Calculations on Sr23Zr4TiO32 (space group Cmmm) with DFT-r2SCAN yield a ρ of 4.75 g/cm³, a ΔE vs. competing phases of 58 meV/atom and an E_coh of 5.78 eV per atom.
Calculations on Mg2Ag30O (space group P4/mmm) (spin polarization neglected) with DFT-r2SCAN yield a ρ of 9.69 g/cm³, an E_coh of 2.89 eV per atom and a Fermi-level density of states of 0.238 per eV per atom.
Calculations on BiNb3Te3 (space group P63/m) with r2SCAN+rVV10 yield a ρ of 7.84 g/cm³, a ΔE vs. competing phases of 54 meV/atom, an E_coh of 4.72 eV per atom and a Fermi-level density of states of 0.36 per eV per atom.
With DFT-r2SCAN, we obtain for Fe6Ga2B (space group P-62m) a ρ of 7.73 g/cm³, a ΔE vs. competing phases of 21 meV/atom, an E_coh of 4.57 eV per atom and a Fermi-level density of states of 0.64 per eV per atom.
With DFT-r2SCAN, we obtain for PaPt2Al (space group P63/mmc) a ρ of 14.23 g/cm³, a ΔE vs. competing phases of -28 meV/atom, an E_coh of 6.45 eV per atom and a Fermi-level density of states of 0.67 per eV per atom.
Measurements on CaZn2As2 (P-3m1) find a density of 5.06 g/cm³ (CaAl2Si2 type, X-ray density, X-ray diffraction). With rev-vdW-DF2, we obtain for CaZn2As2 (space group P-3m1) a ρ of 5.11 g/cm³ and a ΔE vs. competing phases of -79 meV/atom.
With DFT-r2SCAN, we obtain for CaCu2Al (space group P63/mmc) a ρ of 4.20 g/cm³, a ΔE vs. competing phases of -12 meV/atom, an E_coh of 3.65 eV per atom and a Fermi-level density of states of 0.39 per eV per atom.
With DFT-r2SCAN, we obtain for Cd15IrO8Te8 (space group P1) a ρ of 6.84 g/cm³, a ΔE vs. competing phases of 204 meV/atom and an E_coh of 2.69 eV per atom.
Calculations on La15Ni20BP20O10 (space group I4/m) (no spin) with DFT-r2SCAN yield a ρ of 6.26 g/cm³, an E_coh of 5.53 eV per atom and a Fermi-level density of states of 0.376 per eV per atom.
Calculations on Sc4SiS2 (space group Cmcm) with r2SCAN+rVV10 yield a ρ of 3.37 g/cm³, a ΔE vs. competing phases of 37 meV/atom, an E_coh of 5.49 eV per atom and a Fermi-level density of states of 0.65 per eV per atom.
Calculations on Zr3TiO8 (space group I-42m) with r2SCAN+rVV10 yield a ρ of 5.66 g/cm³, a ΔE vs. competing phases of 18 meV/atom and an E_coh of 7.48 eV per atom.
With r2SCAN+rVV10, we obtain for Li4TaNb3O12 (space group R3) a ρ of 5.40 g/cm³, a ΔE vs. competing phases of 1 meV/atom and an E_coh of 6.34 eV per atom.